Computed values

Cs2CaHgF6 (Fm-3m, no. 225) | r²SCAN+rVV10 | K_0: 61 GPa